DFT results

r2SCAN meta-GGA gives the (11-20) surface of Nb3W2Si3C [P63/mcm, no. 193] a surface energy of 2.3 J/m2.
r2SCAN meta-GGA gives the (001) surface of NaCoGa6 intermetallic [P4/mmm, no. 123] (different surface termination, without spin polarization) a surface energy of 0.9 J/m2.
r2SCAN+rVV10 predicts that the (001) surface of cesium bismuth oxide (Cs3BiO) [Cm, no. 8] has a surface energy of 0.3 J/m2.
r2SCAN meta-GGA predicts that the (230) surface of zinc beryllium oxide (Zn3BeO4) [Pmn21, no. 31] has a surface energy of 1.2 J/m2.
r2SCAN meta-GGA gives the (211) surface of strontium cobalt tantalum oxide (Sr2CoTaO6) [Fm-3m, no. 225] (spin polarization neglected) a surface energy of 1.8 J/m2.
r2SCAN+D4 predicts that the (010) surface of LaBiOS2 [Pmn21] has a surface energy of 0.2 J/m2.
r2SCAN meta-GGA gives the (001) surface of WCrSn [P4/nmm] a surface energy of 0.2 J/m2.
r2SCAN+rVV10 predicts that the (001) surface of CsNbWO5F2 [P1, no. 1] has a surface energy of 0.2 J/m2.
r2SCAN+rVV10 predicts that the (110) surface of Mg2Sn3Se5S3 [P213] has a surface energy of 0.5 J/m2.
r2SCAN meta-GGA gives the (0001) surface of scandium hafnium nitride (ScHf2N) [R-3m, no. 166] a surface energy of 1.6 J/m2.
r2SCAN meta-GGA predicts that the (11-20) surface of LiScRh4Ga2 [R-3m] has a surface energy of 1.7 J/m2.
r2SCAN+rVV10 predicts that the (0001) surface of corundum-type rhodium(III) oxide has a surface energy of 1.9 J/m2.
r2SCAN meta-GGA predicts that the (101) surface of iron aluminum nitride (Fe3AlN4) [P-4m2, no. 115] (remark: may be polar) has a surface energy of 1.9 J/m2.
r2SCAN+rVV10 predicts that the (001) surface of GdBi17Te17Se18S [P1] (remark: may be polar) has a surface energy of 0.4 J/m2.
r2SCAN+U gives the (11-26) surface of MgNi7Si4O16 [R-3m, no. 166] a surface energy of 2.0 J/m2.
r2SCAN+rVV10 gives the (210) surface of Zn4Te3Se [P-43m, no. 215] a surface energy of 0.7 J/m2.